| Formula | Symmetry | Functional | Shear elastic modulus [GPa] | Elastic modulus (E) [GPa] | Poisson ratio (ν) | Density [g/cc] | Bulk modulus [GPa] | Universal anisotropy index (5G_V/GR + KV/KR − 6) |
|---|---|---|---|---|---|---|---|---|
| La2CrO6 | C2/c | r2SCAN | 37.3 | 100 | 0.35 | 5.51 | 108 | 0.94 |
| MnCo2Ga3 | P4/mmm | r2SCAN | 64.1 | 165 | 0.29 | 8.52 | 129 | 2.9 |
| Ca2Ir2Si | C2/c | r2SCAN | 43.6 | 115 | 0.32 | 8.11 | 101 | 0.51 |
| Mn2SiB2 | Cmmm | r2SCAN | 128 | 309 | 0.21 | 5.83 | 163 | 0.51 |
| ErNi2Al3 | P6/mmm | r2SCAN | 80.7 | 200 | 0.24 | 6.56 | 126 | 0.06 |
| Sr2AgCuO4 | P4/mmm | r2SCAN | 59.5 | 152 | 0.27 | 6.10 | 105 | 0.99 |
| Sc3Ir2Sn3 | P-62m | r2SCAN | 60.2 | 153 | 0.27 | 9.18 | 111 | 0.16 |
| hexagonal Laves phase SmOs2 | - | r2SCAN | 43.1 | 121 | 0.41 | 16 | 215 | 0.45 |